Computed values

cubic perovskite SrSnO3 / PET-OMat-S (machine-learned potential) / bulk modulus 142 GPa